First-principles data

Si(110), with one H on each top Si atom, etch step (*Si)(*SiH)2SiH + CF3(g) → (*Si)(*SiH)2Si• + CHF3(g) (CF3• taking H), 1.25 nm² cell by r²SCAN+rVV10 → ZPE correction to the activation energy from the adsorbed state -0.06 eV, ZPE correction to the transition-state energy relative to the separated reactants -0.04 eV, ΔZPE_ads (before reaction) 0.02 eV, zero-point correction ΔE_ZPE to the energy of reaction from isolated reactants to isolated products 0.14 eV
amorphous SiO2 with 4.1 OH groups/nm², C atom (in a molecule with no bond to the surface; bonded to O and 2 C; one of 2 alike) of intact adsorbed acetylacetone (enol), θ = 0.69 nm⁻² by HSE06 ΔSCF on r²SCAN+rVV10 geometries (remark: not checked against measurements; one small patch, and a learned potential made the glass; the surface is metastable, as it has a lower form) → C 1s binding energy shift vs. gas-phase acetylacetone (reference C bonded to O and 2 C, bond lengths to non-H atoms 1.25, 1.43 and 1.50 Å) 0.07 eV
SiH2Cl2 adsorbed on the clean Mo(110) surface, coverage 0.89 per nm², reacted: split into SiH2 (on Mo) and 2 × Cl (on Mo), 2 Si-Cl bonds opened by vdW-DF2 (remark: the same calculation in r2SCAN+rVV10 missed its lab check; other products may be lower) → reactive chemisorption energy, gas-phase reference (negative = exothermic) -3.09 eV
fluorinated monoclinic ZrO2(-111), with 18.0 F per nm², etch step *ZrF4 + *O + HF(g) + HF(g) → *ZrF4-F + *O-H + HF(g) (HF splitting its H-F bond over ZrF4 and O, with a second HF as the proton's relay), at a site with one Zr that starts bonded to O at 1.97, O at 1.99, O at 2.24, F at 2.02, F at 2.07, F at 2.16 and F at 2.36 Å, 1.33 nm² cell by transition-state theory on rev-vdW-DF2//r²SCAN+rVV10 (remark: not checked against measurements; the products lie above the transition state; the surface is metastable, as it has a lower form) → log10(k/s⁻¹) for barrier crossing from the adsorbed state at 25 °C -7.0, log10(k/s⁻¹) for barrier crossing from the adsorbed state at 250 °C 1.2, log10(k/s⁻¹) for barrier crossing from the adsorbed state at 600 °C 5.5
elementary step AlH2Cl* + * → AlH2* + Cl* on Ru(0001) by harmonic transition-state theory on optB88-vdW//rev-vdW-DF2 (remark: the same calculation in rev-vdW-DF2 missed its lab check on barriers; the saddle is mainly another motion than the bond's breaking) → log10 of the forward rate coefficient in s⁻¹ at 200 °C 5.2, log10 of the forward rate coefficient in s⁻¹ at 300 °C 6.4, log10 of the forward rate coefficient in s⁻¹ at 400 °C 7.3, log10(k_rev/s⁻¹) at 300 °C, per site at unit coverages 9.6, base-10 logarithm of the reactive sticking coefficient at 300 °C 0.0
clean (010) face of orthorhombic NiSi (Pnma, shortest axis b), surface Si atom (bonded to 4 Ni and Si; level with the surface's top heavy atom; one of 4 alike) by RPBE ΔSCF on r²SCAN+rVV10 geometries (remark: its lab check passed, but had no case like this; the thin slab distorts; the surface is metastable, as it has a lower form) → Si 2p3/2 XPS peak position on a Fermi-referenced binding-energy scale calibrated with one measured line 99.10 eV, silicon 2p3/2 core-electron binding energy shift (ΔCEBE) from the same level in the substrate -0.57 eV
Ir(111) with a quarter monolayer of O adsorbed at fcc hollows in a (2×2) pattern, C atom (in CH3; bonded to 3 H, and to O of the surface) of reacted SiMe3(NMe2) (split into C4H12NSi (on Ir and O) and CH3 (on O)), θ = 0.98 nm⁻² by r²SCAN ΔSCF on r²SCAN+rVV10 geometries (remark: not checked against measurements; other products may be lower) → C 1s core-electron binding energy shift (ΔCEBE) from C with 3 H and one Si as bonded neighbours in an isolated DMATMS molecule, adsorbate-free work function added 2.18 eV, ΔBE_initial(C 1s) vs. C bonded to 3 H and Si in Me3SiNMe2(g), with Φ of the adsorbate-free surface added 4.04 eV, C 1s final-state shift relative to C bonded to 3 H and Si in gas-phase DMATMS (vacuum-referenced by adding the adsorbate-free surface's work function) -1.86 eV
the aqueous equilibrium [Ir(NH3)2(H2O)4]³⁺ + NH3 ⇌ [Ir(NH3)3(H2O)3]³⁺ + H2O by DLPNO-CCSD(T)/CBS//B3LYP-D4 plus ωB97M-V/SMD solvation with no outer waters (remark: the same calculation in ωB97M-V/SMD missed its lab check; the method's mean absolute error on like measurements is 9.5 log units) → log K for binding at 25 °C 14.6